HSE06@PBE run on C1 Cs1 N1 S1, thin (100)-oriented layer, roughly 8 Å in thickness, outermost S sites occupied by O finished: VBM depth below vacuum = 6.1 eV
PET-OMat-S (machine-learned potential) run on ZnSiN2 (space group R-3m), (11-20) surface, 8.5 Å film finished: E_surf = 1.4 J/m²
DFT (PBEsol) run on cadmium telluride (CdTe) (space group P3m1, #156), As substituting for Te, substituted fraction x = 1/18 finished: unit-cell edge length a = 4.562 angstrom, unit-cell edge length c = 7.495 angstrom, average distance from the impurity site to the 4 nearest atoms = 2.580 angstrom, ΔV_atom/V_atom = -1.352 %
AM05 run on Cd2 S5 Zn3 (space group Cm, #8), Tl substituting for Cd (site 1 of 2), substituted fraction x = 1/6 (remark: doubtful: the moment doesn't fit the electron count, so bands are partly filled on this k-mesh) finished: total spin magnetic moment of the cell = 0.776 Bohr magnetons, maximum site-projected spin moment = 0.196 Bohr magnetons
DFT (PBE) run on tetragonal tungsten disilicide, Nb substituting for W, -2.4% biaxial strain in the (001) plane, 1/9 doping finished: unit-cell edge length a = 3.152 angstrom, unit-cell edge length c = 7.982 angstrom, average distance from the impurity site to the 10 nearest atoms = 2.614 angstrom, ΔV_atom/V_atom = 0.569 %
DFT (PBEsol) run on Ni3S2 (space group R32), (10-11) surface, 12.2 Å film finished: density of states within about 0.2 eV of the Fermi energy = 0.527 states/eV per atom
DFT (PBEsol) run on RuTe2 (space group Pa-3), (001) surface, 6.4 Å film finished: E_surf = 1.0 J/m²
DFT (PBEsol) run on Br1 K1 P1 Ti1(11-20) surface (space group R3m, #160), slab thickness = 3.8 Å finished: electron affinity = 2.8 eV
DFT (PBE) run on Ge1 N2 O1 Si1(010) surface (space group Cc, #9), slab thickness = 11.4 Å finished: VBM depth below vacuum = 6.6 eV
DFT (PBEsol) run on silica (SiO2) (space group Ima2, #46), N substituting for O (site 3 of 3), 6.25% N doping finished: total spin magnetic moment of the cell = 1 Bohr magnetons, maximum site-projected spin moment = 0.499 Bohr magnetons
PET-OMAD-S (machine-learned potential) run on Bi1 Na1(110) surface (space group P4/mmm, #123), slab thickness = 12.0 Å finished: E_surf = 0.4 J/m²
DFT (PBEsol) run on In4GaAs5 (space group R3m) finished: unit-cell edge length a = 4.249 angstrom, unit-cell edge length c = 52.08 angstrom